* bare TiN(100) versus amorphous SiO2 with 4.1 OH per nm², initial uptake of MoCl5 after the inhibitor aniline (100 Pa; a full layer wherever it stays), P_prec = 10 Pa: transition-state theory on r²SCAN+rVV10 (no better than guessing on published processes) (remark: this method missed its lab check on sticking probabilities; first steps on ideal surfaces, not a film's selectivity; one patch of a glass that a learned potential made; the limits are for a further step that takes 1 s or no time; the slab has a lower form; this approach missed its lab check on selectivity; uptake on SiO2 may be too low; uptake on TiN(100) is rough) lower limit of log10 of the uptake rate on TiN(100) over that on SiO2 (550 °C) -6.1, upper limit of log10 of the uptake rate on TiN(100) over that on SiO2 (550 °C) -3.5